At the r²SCAN level, migration of the phosphorus interstitial in MoSi₂ [I4/mmm] (kick-out of Si by P, highest saddle point for 3D diffusion, P coordinated by 2 Si and 4 Mo, host Si atoms displaced from their lattice sites) shows a closest P-Si contact of 2.09 Å, a closest P-Mo contact of 2.25 Å, an off-centre distance of phosphorus from the closest ideal silicon site (vacated) of 1.31 Å and a phosphorus hopping distance of 3.08 Å.